Task: estimate the GGA-PBEsol result for a (11-20) slab of hexagonal lanthanum oxysulfide (4.0 Å film).
Answer: surface energy per unit area 0.9 J m⁻²

Task: estimate the PET-MAD-S 1.6 (machine-learned potential) result for a (110) slab of Pt3AuZn2 in P4/mmm (4.0 Å film).
Answer: surface energy per unit area 1.6 J m⁻²